Crystal, Symmetry, Method, Mean distance from Si to its 8 nearest neighbours [Å]
CoNi4Al3Si2, Amm2, DFT (PBEsol), 2.415